{"compound": "tetragonal SnGe4C", "space_group": "I-4m2", "method": "DFT-HSE06", "remark": "doubtful: the cell is unstable against strain in DFT", "shear modulus (Hill average) [GPa]": 48.44, "Young's modulus (Hill average) [GPa]": 121.5, "elastic constant C11 [GPa]": 136.4, "elastic constant C12 [GPa]": 53.83, "elastic constant C13 [GPa]": 53.66, "elastic constant C33 [GPa]": 145.4}
{"compound": "trigonal Zn6Se5S", "space_group": "P31m", "method": "PET-MAD-S 1.6 (machine-learned potential)", "shear modulus (Hill average) [GPa]": 29.33, "Young's modulus (Hill average) [GPa]": 76.14, "highest zone-centre vibration of the computed cell [cm⁻¹]": 290.0, "energy of mixing from ZnS and ZnSe in the P63mc structure [meV/atom]": 3.989, "Poisson's ratio (Hill average)": 0.298, "longitudinal speed of sound in a polycrystal [km/s]": 4.470}
{"compound": "trigonal YSbO2S", "space_group": "P3m1", "method": "MACE-MPA-0+D3(BJ) (machine-learned potential)", "shear modulus (Hill average) [GPa]": 54.98, "Young's modulus (Hill average) [GPa]": 140.9, "elastic constant C11 [GPa]": 154.9, "elastic constant C12 [GPa]": 68.48, "elastic constant C13 [GPa]": 79.97, "elastic constant C33 [GPa]": 217.9}
{"compound": "tetragonal HfMoNi2Ge4", "space_group": "P4mm", "method": "PET-OMat-S (machine-learned potential)", "shear modulus (Hill average) [GPa]": 59.83, "Young's modulus (Hill average) [GPa]": 157.0, "elastic constant C11 [GPa]": 191.8, "elastic constant C12 [GPa]": 117.8, "elastic constant C13 [GPa]": 112.7, "elastic constant C33 [GPa]": 184.8}
{"compound": "Y2PtAl3", "space_group": "R-3m", "method": "MACE-MPA-0 (machine-learned potential)", "shear modulus (Hill average) [GPa]": 58.18, "Young's modulus (Hill average) [GPa]": 144.5, "elastic constant C11 [GPa]": 173.4, "elastic constant C12 [GPa]": 57.37, "elastic constant C13 [GPa]": 55.08, "elastic constant C33 [GPa]": 157.4}
{"compound": "tetragonal Cd6SeTe5", "space_group": "P-4m2", "method": "PET-OMat-S (machine-learned potential)", "shear modulus (Hill average) [GPa]": 13.79, "Young's modulus (Hill average) [GPa]": 36.63, "elastic constant C11 [GPa]": 57.59, "elastic constant C12 [GPa]": 18.81, "elastic constant C13 [GPa]": 30.08, "elastic constant C33 [GPa]": 46.64}
{"compound": "triclinic Ag2HgZrS2TeSe", "space_group": "P1", "method": "MACE-MPA-0 (machine-learned potential)", "shear modulus (Hill average) [GPa]": 8.07, "Young's modulus (Hill average) [GPa]": 22.36, "Poisson's ratio (Hill average)": 0.386, "longitudinal speed of sound in a polycrystal [km/s]": 2.780, "transverse speed of sound in a polycrystal [km/s]": 1.198, "elastic Debye temperature [K]": 131.6}
{"compound": "MgYCu2", "space_group": "P63/mmc", "method": "PET-OMAD-S (machine-learned potential)", "shear modulus (Hill average) [GPa]": 32.47, "Young's modulus (Hill average) [GPa]": 85.02, "elastic constant C11 [GPa]": 114.9, "elastic constant C12 [GPa]": 53.81, "elastic constant C13 [GPa]": 50.45, "elastic constant C33 [GPa]": 130.2}